DFT results

formula & space group & case & theory & theoretical VBM–CBM gap [eV] \\
\hline
AgPtB & P$\bar{3}$m1, #164 & [11$\bar{2}$0] axis strained by -3%, remaining dimensions unchanged & HSE06 hybrid DFT & 0.00 \\